| Crystal | System | Theory | Remark | Activation energy of diffusion [eV] |
|---|---|---|---|---|
| an extra F atom in amorphous Mo2C | mean over cells, without zero-point energy | r2SCAN | not checked against measurements; a most stable site has a host atom moved to another place, and a lower one may have been missed; an unconverged hop may be higher; a site's energy may be too low, if the glass itself settled; for H in metallic glasses such barriers are mostly above the measured ones; a learned potential made the glass | 2.15 |